BaHgO2 in R-3m
functional: PBEsol, with the gap widened to HSE06's
electronic permittivity with the gap widened to HSE06's: 3.2
static permittivity with the gap widened to HSE06's: 8.3

SiPN3 in Pmn21
functional: DFT (r2SCAN)
volume: 11.1 Å³/atom

Bi2GeO5 in Pnma
functional: r²SCAN+rVV10
net moment: 0.00 μB/atom

europium gadolinium sulfide EuGd2S4 in I-42d
functional: DFT (r2SCAN)
volume: 21.9 Å³/atom

Sr2CaAlO4F in Fmmm
functional: DD-RSH-CAM with spin-orbit coupling
computed excess of the least direct gap over the band gap by DD-RSH-CAM: 0.43 eV

magnesium cadmium selenide Mg2CdSe3 in Cc
functional: a photodiode's simulation (drift-diffusion, with HSE06's gap and AMSET on r²SCAN's bands)
bandwidth-efficiency product: 0.00 GHz
quantum efficiency at 470 nm: 0.00 %

Sc3ZnC in Pm-3m
functional: DFT (r2SCAN)
bulk modulus: 100 GPa

Ba2SeO5 in I4mm
functional: HSE06+D3
net moment: 0.00 μB/atom

Al6Ge5 in R-3c, (01-12) surface
functional: DFT (r2SCAN)
ionization energy: 4.64 eV

DyPaO4 in P4/mmm
functional: DFT (r2SCAN)
energy of formation: -4.04 eV/atom

Hf2Zr2C3O in R-3m
functional: DFT (r2SCAN)
density: 9.75 g/cm³
energy above competing phases: 34 meV/atom
cohesive energy: 7.75 eV/atom
states at Fermi level: 0.30 per eV per atom

Ga2CuAsSe2 in I-4m2
functional: hybrid DFT (HSE06)
computed band gap: 0.94 eV